At the r2SCAN level, FeSi-type OsSi shows an optical transition energy (median) of 3.418 eV.

At the r2SCAN level, Y4Nb2Ir8GaSi5 (C2) (close pair) shows a density of electronic states g(E) within roughly 0.4 eV on either side of the Fermi level of 0.539 states/eV per atom and an E(pair) − E(isolated defects) of 0.084 eV.

According to PBEsol, the MnCoGe(10$\bar{1}$0) surface (P6$_{3}$/mmc, #194) (3.5 Å thick film) has a net magnetization of 1.35 μB/atom.

At the HSEsol level, a 2D slab of Sn$_{2}$HfSiO$_{6}$ (R3, #146) (4 ML) shows a calculated band gap E$_{g}$ of 2.72 eV.

According to rVV10, a 2D slab of Hf$_{2}$VSnSe$_{8}$ (P2/m, #10) (1L) (remark: not the ground state) has a workfunction of 5.77 eV.

At the TM level, a sheet of PdSnSe4 (P2/m) (1 layer) (remark: doubtful: it includes the strain energy of another functional's geometry) shows a ΔH$_{f}$ of -0.31 eV atom⁻¹.

At the PBEsol level, ScVO3 (Pnma) shows a calculated energy separation between the highest filled and lowest empty states of 0.000 eV.

At the r2SCAN level, a neutral Pd vacancy (site 5 of 5) in HfPd14Al (P4/mmm) (32-atom cell) shows a mean outward relaxation of the nearest neighbours around the defect of -0.045 Å and a largest displacement of a host atom of 0.101 Å.

According to TM, Fe at the Cd position (FeCd) in chalcopyrite CdGeP$_{2}$ (1/8 substitution) has a total magnetization of the cell of 4.001 μB and a largest atomic spin magnetic moment of 3.189 μB.

According to r2SCAN, Zr at the Nb position (ZrNb) (site 4 of 4) in MgNb$_{4}$O$_{10}$ (P1, #1) (1/8 substitution) has a calculated largest gap near E$_{F}$ of 2.415 eV and a calculated energy separation between the highest filled and lowest empty states of 0.000 eV.

According to optB88-vdW, P substituting for Se in La4Te2SeS (P2/m) (1 in 4) (remark: doubtful: the average over energy may be far from the value at the Fermi level itself, and can even change the other way) has a density of electronic states g(E) within roughly 0.4 eV on either side of the Fermi level of 0.434 states/eV per atom.

According to vdW-DF-cx, Cr$_{2}$Ir (Fd$\bar{3}$m, #227) has a density of electronic states g(E) within roughly 0.4 eV on either side of the Fermi level of 0.829 states/eV per atom.